CBrN in #44; EV93; hole mass (harmonic mean over directions): 1.764 m_e